First-principles data

Crystal	Space group	Case	Method	Result
Nb<sub>6</sub>AgPd<sub>3</sub>	#38	-	DFT-r2SCAN	density of states within about 0.2 eV of the Fermi level 0.716 states/eV per atom; shear modulus (Hill average) 60.27 GPa; Young's modulus (Hill average) 162.6 GPa; Poisson's ratio (Hill average) 0.349; longitudinal speed of sound in a polycrystal 5.194 km/s; transverse speed of sound in a polycrystal 2.503 km/s
Co3Ga2In2	R-3m	-1.5% biaxial strain in the (10-10) plane	DFT-PBEsol	density of states within about 0.2 eV of the Fermi level 0.827 states/eV per atom; energy relative to the unstrained cell 4.638 meV/atom; mean in-plane stress, positive in tension -3.244 GPa
La<sub>2</sub>Sb	#139	-	SCAN	density of states within about 0.2 eV of the Fermi level 1.234 states/eV per atom
Hf<sub>6</sub>Ga<sub>2</sub>C	#123	-	MS2	density of states within about 0.2 eV of the Fermi level 0.747 states/eV per atom